Calculated properties

Ba3ZrSn2O9 in P4/mmm, #123; DFT (PBEsol); a-axis lattice constant: 4.162 angstrom; c-axis length: 12.41 angstrom
protactinium pentachloride (PaCl5) in C2/c, #15, substitutional Hf on the Pa site (HfPa), 25% Hf; rVV10; a-axis lattice constant: 7.735 angstrom; lattice constant b: 11.10 angstrom; c-axis length: 8.400 angstrom; average distance from the dopant site to its 7 nearest neighbors: 2.559 angstrom; change in average atomic volume: -2.849 %
Ga4TeSe2S in P3m1, Pb substituting for Ga (site 2 of 4), 1 in 16; r²SCAN+D3(BJ); a-axis lattice constant: 3.845 angstrom; c-axis length: 16.25 angstrom; average distance from the dopant site to its 4 nearest neighbors: 2.713 angstrom; change in average atomic volume: 2.691 %
In4Se3S in C2/m; r²SCAN+D3(BJ); a-axis lattice constant: 34.34 angstrom; lattice constant b: 3.984 angstrom; c-axis length: 6.897 angstrom; mass density: 5.228 g cm⁻³; nearest-neighbor distance averaged over all atoms: 2.600 angstrom; ∠(a, c) of the conventional cell: 101.3 °